Calculated properties

formula  symmetry  system  functional  VBM depth below vacuum [eV]
MnNa3O4  Pmn21, #31  (110) face  r2SCAN  3.49
Li2CaZr2N4  R-3m  (0001) surface  r2SCAN  2.35
F30GeNa6Th7  R-3, #148  (11-20) face  r2SCAN  4.46
orthorhombic calcium titanate  Pnma, #62  (001) face  r2SCAN  6.40
CaLa2Co2ThO8  P4/mmm  (001) surface  r2SCAN  3.83
defect chalcopyrite Al2CdTe4  -  (100) face  r²SCAN+rVV10  5.59
HZO  P-1, #2  (1-11) face  r2SCAN  6.87
Cu2O3Ti  P4/mmm, #123  (110) face  r2SCAN  5.19
Ca3V2O8  C2/m  (20-1) surface  r2SCAN  5.51
AlLi3P2  Cmce, #64  (221) face  r²SCAN+rVV10  4.08
KSbF6  P42/mcm  (102) surface  r2SCAN  10.02
Mg2N4WZn  Pmn21, #31  (110) face  r²SCAN+rVV10  5.19
LaGaTe2  P21/m  (011) surface  r²SCAN+rVV10  4.80
CuIS5Zn5  Pmc21, #26  (010) face  r²SCAN+rVV10  4.53
KNbTe2  P63/mmc, #194  (11-20) face  r²SCAN+rVV10  3.69
Zn2Sn3Sb2O13  P-1  (001) surface  r2SCAN  6.52